DFT results

compound & space group & method & result \\
\hline
BaSrCa2S8 & P2 & PBEsol & longitudinal speed of sound in a polycrystal 4.623 km/s; transverse speed of sound in a polycrystal 2.332 km/s; elastic Debye temperature 267.8 K \\
AuAgCu & I4mm & r2SCAN & lattice constant a 2.876 Å; lattice constant c 11.20 Å; density 13.20 g/cm³; mean distance to the nearest neighbour 2.676 Å \\
MgYAu2Zn2 & P-3m1 & r2SCAN & density of states within about 0.2 eV of the Fermi level 0.408 states/eV per atom \\
CdHg₂Cu₂Te₅ & R3m & PBEsol & energy of formation -0.1 eV per atom \\